Simulation summary

With Stillinger-Weber (force field), we obtain for Hg$_2$Zn$_3$S$_5$ (mercury zinc sulfide) in R3m, #160 (ε_[11$\bar{2}$0] = -1%, uniaxial) a strain energy of 0.585 meV per atom and a σ (uniaxial, tension positive) of -0.817 GPa.
With GFN1-xTB (tight binding), we obtain for beryllium selenide in P4/nmm, #129 (ε_[100] = -1%, uniaxial) a strain energy of 0.644 meV per atom and a σ (uniaxial, tension positive) of -1.105 GPa.
With LAK, we obtain for SnHfO3 in R3m (-4.5% biaxial strain in the (0001) plane) a strain energy of 61.48 meV per atom and a mean in-plane stress (negative in compression) of -15.17 GPa.
Calculations on GaIn$_3$SbAs$_3$ in Amm2, #38 (+2.4% (100) biaxial strain) with SevenNet-0 (machine-learned potential) yield a strain energy of 7.423 meV per atom and a mean in-plane stress (negative in compression) of 1.639 GPa.
Calculations on barium metatantalate in P$\bar{3}$1m, #162 (under biaxial strain of +3% in the (11$\bar{2}$0) plane, other dimensions fixed) with SevenNet-l3i5 (machine-learned potential) yield a strain energy of 17.19 meV per atom and a mean in-plane stress (negative in compression) of 5.277 GPa.
Calculations on aluminum nitride in F$\bar{4}$3m, #216 (ε_[111] = -1%, uniaxial) with PBEsol+D3(BJ) yield a strain energy of 1.429 meV per atom and a σ (uniaxial, tension positive) of -4.202 GPa.
Calculations on CsKPdCl$_4$ (cesium potassium palladium chloride) in Pmmm, #47 (-1.5% (001) biaxial strain) with DFT-LDA yield a strain energy of 1.581 meV per atom and a mean in-plane stress (negative in compression) of -0.585 GPa.
Calculations on AuGaTe2 in I-42d (+3.6% uniaxial strain along [110]) with DFT-LDA yield a strain energy of 6.995 meV per atom and a σ (uniaxial, tension positive) of 2.178 GPa.
With GGA-PBEsol, we obtain for strontium pyroantimonate in Imma, #74 (-2.4% (001) biaxial strain) a strain energy of 15.55 meV per atom and a mean in-plane stress (negative in compression) of -7.874 GPa.
With GGA-PBEsol, we obtain for rhombohedral BTO (+2% (10$\bar{1}$0) biaxial strain) a strain energy of 6.159 meV per atom and a mean in-plane stress (negative in compression) of 3.997 GPa.
Calculations on BeO in P42/mnm (+2% biaxial strain in the (110) plane, other dimensions held) with r²SCAN+rVV10 yield a strain energy of 8.331 meV per atom and a mean in-plane stress (negative in compression) of 10.21 GPa.
Calculations on rutile tin dioxide (-1.2% (100) biaxial strain) with r²SCAN-L yield a strain energy of 2.877 meV per atom and a mean in-plane stress (negative in compression) of -3.127 GPa.
With r2SCAN meta-GGA, we obtain for Sn3Pb3S2Se4 in C2 (+1% biaxial strain in the (010) plane) a strain energy of 1.607 meV per atom and a mean in-plane stress (negative in compression) of 0.905 GPa.
With MACE-MPA-0+D3(BJ) (machine-learned potential), we obtain for RbCdIrBr4Cl2 in C2 (+3.6% biaxial strain in the (100) plane, other dimensions held) a strain energy of 7.731 meV per atom and a mean in-plane stress (negative in compression) of 0.972 GPa.
Calculations on 3R-tungsten diselenide in R3m, #160 (+1% (0001) biaxial strain) with GFN1-xTB (tight binding) (remark: doubtful: it relaxed to a cell whose proportions differ from the given one's by over 8%) yield a strain energy of 2.325 meV per atom and a mean in-plane stress (negative in compression) of 1.954 GPa.
With MACE-MPA-0 (machine-learned potential), we obtain for Fe$_2$YGeSi in I4mm, #107 (-0.75% (001) biaxial strain) a strain energy of 0.667 meV per atom and a mean in-plane stress (negative in compression) of -0.909 GPa.